First-principles data

Formula & Case & Theory & Remark & Result \\
\hline
gas-phase reaction ZrCp2Me2 + H2O → ZrCp2Me(OH) + CH4 & - & PBE0-D3(BJ) & not checked against measurements; the barrier from the reactants' complex may be much higher & ΔH‡ (298 K), one step, relative to separated reactants 17.8 kJ/mol; entropy of activation at 298 K and 1 bar (elementary step, from separated reactants) -169 J/(mol K) \\
the gas-phase reaction SeF2 + NH3 → SeF(NH2) + HF & - & ωB97M-V//PBE0-D3(BJ) & not checked against measurements; the barrier from the reactants' complex may be much higher & ΔH‡ (298 K), one step, relative to separated reactants 96.0 kJ/mol; Δ‡G (one step, 298 K, 1 bar, from separated reactants) 141 kJ/mol; Δ‡G (one step, 500 K, 1 bar, from separated reactants) 172 kJ/mol; Δ‡G (one step, 700 K, 1 bar, from separated reactants) 202 kJ/mol \\
the gas-phase protolysis CoCp(CO)2 + HCl → CoCl(CO)2 + CpH & - & PBE0-D3(BJ)//ωB97X-D3(BJ) & the same calculation in ωB97M-V missed its lab check on activation energies & activation enthalpy ΔH‡ at 298 K for the singlet pathway from isolated reactants 110.0 kJ/mol \\
the gas-phase reaction BiH2(iBu) → BiH + isobutane & - & CCSD(T)//PBE0-D3(BJ) & not checked against measurements; the products need a change of spin & ΔH‡ (298 K), one step 142.1 kJ/mol \\
gas-phase reaction Al(iPr)Cl2 → AlHCl2 + propene & - & ωB97M-V//PBE0-D3(BJ) & this method missed its lab check & ΔH‡ (298 K), one step 149.0 kJ/mol; Gibbs free energy of activation at 298 K and 1 bar (one step) 153 kJ/mol; Gibbs free energy of activation at 500 K and 1 bar (one step) 155 kJ/mol; Gibbs free energy of activation at 700 K and 1 bar (one step) 158 kJ/mol \\
the gas-phase abstraction SiCl(CH3)3 + H → SiCl(CH2)(CH3)2 + H2 & - & ωB97M-V//ωB97X-D3(BJ) & this method missed its lab check on activation energies & 298 K activation enthalpy for the doublet channel measured from the separated-reactant asymptote 38.5 kJ/mol \\
the gas-phase reaction GaMe2(NEtMe) → GaHMe2 + MeN=CHMe & - & ωB97M(2)//PBE0-D3(BJ) & not checked against measurements & ΔH‡ (298 K), one step 152.2 kJ/mol \\
the gas-phase oxygen transfer CuCl + N2O → CuOCl + N2 & - & r2SCAN-D4//ωB97X-D3(BJ) & the same calculation in ωB97M-V missed its lab check on activation energies; spin-contaminated & activation enthalpy ΔH‡ at 298 K for the singlet pathway from isolated reactants 39.3 kJ/mol \\
gas-phase abstraction Pt(MeCp)(CH3)3 + CH3 → Pt(MeCp)(CH2)(CH3)2 + CH4 & - & r2SCAN-D4//ωB97X-D3(BJ) & the same calculation in ωB97M-V missed its lab check on activation energies & 298 K activation enthalpy for the doublet channel measured from the separated-reactant asymptote 29.3 kJ/mol \\
the gas-phase reaction InH2(SH) → InH + H2S & - & PBE0-D3(BJ) & not checked against measurements & ΔH‡ (298 K), one step 183.5 kJ/mol; single-step entropy of the transition state relative to the reactants at 298 K and 1 bar 10 J/(mol K) \\
gas-phase reaction WCl5 + Si(OH)(NH2)3 → W(OSi(NH2)3)Cl4 + HCl & second reactant: a molecular model of a silanol on nitride; surface modeled: silicon nitride & PBE0-D3(BJ)//ωB97X-D3(BJ) & not checked against measurements; strong spin-orbit coupling is left out & 298 K activation enthalpy for the doublet channel measured from the separated-reactant asymptote -31.3 kJ/mol \\
the gas-phase reaction SbH2F → SbH + HF & - & CCSD(T)//PBE0-D3(BJ) & not checked against measurements; the products need a change of spin & ΔH‡ (298 K), one step 223.2 kJ/mol \\
gas-phase reaction InH2(NEt2) → InH2(NHEt) + C2H4 & - & r2SCAN-D4//PBE0-D3(BJ) & not checked against measurements & ΔH‡ (298 K), one step 253.0 kJ/mol \\
gas-phase reaction Al(NEt2)3 → AlH(NEt2)2 + EtN=CHMe & - & ωB97M(2)//PBE0-D3(BJ) & not checked against measurements & ΔH‡ (298 K), one step 158.1 kJ/mol \\
gas-phase reaction Rh(C5Me5)(chd) + NH3 → Rh(NH2)(chd) + C5Me5H & chd: 1,3-cyclohexadiene & ωB97M-V//PBE0-D3(BJ) & not checked against measurements; the saddle lies below the separated products; the barrier from the reactants' complex may be much higher & ΔH‡ (298 K), one step, relative to separated reactants 190.0 kJ/mol; Δ‡G (one step, 298 K, 1 bar, from separated reactants) 238 kJ/mol; Δ‡G (one step, 500 K, 1 bar, from separated reactants) 271 kJ/mol; Δ‡G (one step, 700 K, 1 bar, from separated reactants) 304 kJ/mol \\
the gas-phase reaction SiMe3(OMe) + NH3 → SiMe3(NH2) + MeOH & - & r2SCAN-D4//PBE0-D3(BJ) & not checked against measurements; the barrier from the reactants' complex may be much higher & ΔH‡ (298 K), one step, relative to separated reactants 132.9 kJ/mol \\
the gas-phase ligand exchange TiI4 + Zn(C2H5)2 → Ti(C2H5)I3 + Zn(C2H5)I & - & r2SCAN-D4//ωB97X-D3(BJ) & not checked against measurements; part of the path wasn't followed, so the barrier may be higher & activation enthalpy ΔH‡ at 298 K for the singlet pathway from isolated reactants -1.9 kJ/mol \\
Si(CH$_{3}$)$_{4}$ + Zn(C$_{2}$H$_{5}$)$_{2}$ → Si(CH$_{2}$CH$_{3}$)(CH$_{3}$)$_{3}$ + Zn(C$_{2}$H$_{5}$)(CH$_{3}$) (gas-phase ligand exchange) & - & ωB97M-V//ωB97X-D3(BJ) & not checked against measurements & activation enthalpy ΔH‡ at 298 K for the singlet pathway from isolated reactants 205.1 kJ/mol \\
gas-phase reaction Pt(MeCp)Me3 + HF → Pt(MeCp)Me2F + CH4 & - & PBE0-D3(BJ) & not checked against measurements; the barrier from the reactants' complex may be much higher & ΔH‡ (298 K), one step, relative to separated reactants 137.8 kJ/mol; entropy of activation at 298 K and 1 bar (elementary step, from separated reactants) -143 J/(mol K) \\
the gas-phase protolysis ZrCl4 + CH3OH → Zr(CH3O)Cl3 + HCl & - & PBE0-D3(BJ)//ωB97X-D3(BJ) & the same calculation in ωB97M-V missed its lab check on activation energies & activation enthalpy ΔH‡ at 298 K for the singlet pathway from isolated reactants -2.6 kJ/mol \\
gas-phase reaction Si2H6 + HF → SiH2(SiH3)F + H2 & - & ωB97M-V//PBE0-D3(BJ) & not checked against measurements; the barrier from the reactants' complex may be much higher & ΔH‡ (298 K), one step, relative to separated reactants 128.2 kJ/mol; Δ‡G (one step, 298 K, 1 bar, from separated reactants) 163 kJ/mol; Δ‡G (one step, 500 K, 1 bar, from separated reactants) 188 kJ/mol; Δ‡G (one step, 700 K, 1 bar, from separated reactants) 213 kJ/mol \\
protolytic elimination of HCl from ZnCl$_{2}$ + HI to form ZnClI in the gas phase & - & r2SCAN-D4//ωB97X-D3(BJ) & the same calculation in ωB97M-V missed its lab check on activation energies & activation enthalpy ΔH‡ at 298 K for the singlet pathway from isolated reactants -19.2 kJ/mol \\
gas-phase reaction Ti(NiPr2)(OMe)3 → TiH(OMe)3 + iPrN=CMe2 & - & CCSD(T)//PBE0-D3(BJ) & not checked against measurements & ΔH‡ (298 K), one step 173.7 kJ/mol \\
gas-phase abstraction Rh(cod)Cp + H → Rh(cyclo[CH2CH2CHCHCH2CHCHCH])Cp + H2 & cod: 1,5-cyclooctadiene & r2SCAN-D4//ωB97X-D3(BJ) & the same calculation in ωB97M-V missed its lab check on activation energies & 298 K activation enthalpy for the doublet channel measured from the separated-reactant asymptote -18.8 kJ/mol \\
gas-phase abstraction Ir(EtCp)(cod) + H → Ir(cyclo[C(CH2CH2)CHCHCHCH])(cod) + H2 & cod: 1,5-cyclooctadiene & r2SCAN-D4//ωB97X-D3(BJ) & the same calculation in ωB97M-V missed its lab check on activation energies & 298 K activation enthalpy for the doublet channel measured from the separated-reactant asymptote 8.4 kJ/mol \\
IrF$_{6}$ + Al(CH$_{3}$)$_{2}$Cl → IrClF$_{5}$ + Al(CH$_{3}$)$_{2}$F (gas-phase ligand exchange) & - & PW6B95-D3(BJ)//ωB97X-D3(BJ) & not checked against measurements; the saddle lies below the separated products; strong spin-orbit coupling is left out & enthalpy change from separated reactants to the quartet-path TS at 298 K -85.8 kJ/mol \\
gas-phase reaction Ti(OiPr)4 + SiH4 → TiH(OiPr)3 + SiH3(OiPr) & - & PBE0-D3(BJ) & not checked against measurements; the saddle lies below the separated products; a lower saddle may have been missed & ΔH‡ (298 K), one step, relative to separated reactants 49.7 kJ/mol; entropy of activation at 298 K and 1 bar (elementary step, from separated reactants) -162 J/(mol K) \\
gas-phase reaction PtMe2(cod) + H2O → PtMe(OH)(cod) + CH4 & cod: 1,5-cyclooctadiene & ωB97M(2)//PBE0-D3(BJ) & not checked against measurements; the barrier from the reactants' complex may be much higher & ΔH‡ (298 K), one step, relative to separated reactants 128.4 kJ/mol \\
gas-phase reaction CoCp(CO)2 + Si(NH2)4 → Co(NH2)(CO)2 + Si(NH2)3(cyclo[CHCHCHCHCH]) & second reactant: a molecular model of an amino group; surface modeled: silicon nitride & PBE0-D3(BJ)//ωB97X-D3(BJ) & not checked against measurements; the saddle lies below the separated products; another of the model's groups binds in the highest saddle, which may lie too low & activation enthalpy ΔH‡ at 298 K for the singlet pathway from isolated reactants 162.3 kJ/mol \\
the gas-phase silylation YCl3 + Si2H6 → Y(SiH3)Cl2 + SiH3Cl & - & r2SCAN-D4//ωB97X-D3(BJ) & not checked against measurements; the saddle lies below the separated products & activation enthalpy ΔH‡ at 298 K for the singlet pathway from isolated reactants 93.1 kJ/mol \\
the gas-phase protolysis TaCl5 + (CH3)2NNH2 → Ta(CH3N(CH3)NH)Cl4 + HCl & - & ωB97M-V//ωB97X-D3(BJ) & this method missed its lab check on activation energies & activation enthalpy ΔH‡ at 298 K for the singlet pathway from isolated reactants -9.1 kJ/mol \\
the gas-phase ligand exchange Al(CH3)2Cl + SiCl4 → Al(CH3)Cl2 + SiCl3CH3 & - & r2SCAN-D4//ωB97X-D3(BJ) & not checked against measurements & activation enthalpy ΔH‡ at 298 K for the singlet pathway from isolated reactants 81.8 kJ/mol \\